DFT results

Crystal  Case  Functional  Remark  Result
Ti-doped tetragonal Hf₀.₅Zr₀.₅O₂ (P42/nmc) with 6.25% of the cation sites substituted  epitaxial constraint: polar phase (111), biaxial strain +3%, orientation of lowest energy for this phase, 1 SQS, Hf₁₅Zr₁₅Ti₂O₆₄  PBEsol  the same calculation in r2SCAN+rVV10 missed its lab check; the tetragonal cell is distorted, and is tetragonal only on average  mean static dielectric constant at fixed strain 41.1; zero-frequency out-of-plane permittivity, strain-clamped, with the fourfold axis roughly 55° from the film normal 28.6; lowest principal static dielectric constant at constant strain 18.8; intermediate principal low-frequency dielectric constant at constant strain, ionic plus electronic 31.3; largest eigenvalue of the static dielectric tensor at fixed strain 73.1
H interstitial in amorphous In-Ga-Zn-O (In:Ga:Zn = 1:4:1)  sample #1 (174 atoms), Fermi level at the CBM, relative to ½H₂  HISS  a learned potential made the glass; not checked against measurements; includes a lasting rearrangement of the glass  minimum formation energy across sites in the -1 charge state (O–H configuration with two electrons trapped nearby) -0.23 eV